Compound	Space group	Case	Theory	Remark	Net spin on the atom (in its Voronoi cell) [electrons]
monoclinic HfO2	-	Al–Lu complex (Al_Hf–Lu_Hf), charge -1, spin 1/2, about C1 symmetry, nucleus: O with 3 Hf at 2.04 to 2.13 Å, 4.92 Å from the atom with the most spin	r2SCAN on HSE06 geometries	this charge is never the stable one	0.016
4H-SiC	P63mc	Mo on Si's site, 4H polytype, charge -1, spin 3/2, on the quasi-cubic site of Si, about Cs symmetry, nucleus: Si with 4 C at 1.83 to 1.89 Å, 3.12 Å from the atom with the most spin, mean of 2 alike	DD-PBE0 on HSE06 geometries	-	0.037